| Formula | Space group | Case | Theory | Result |
|---|---|---|---|---|
| tetragonal Co₄Ga₃W | P4/mmm | - | DFT-PBEsol | lowest optical phonon at the zone centre (negative if imaginary) 85.52 cm⁻¹ |
| monoclinic LaO₈Ta₂Y | C2 | (001) biaxial strain, ε = +1% | MACE-MPA-0 (machine-learned potential) | energy relative to the unstrained cell 1.504 meV/atom; mean in-plane stress, positive in tension 1.722 GPa |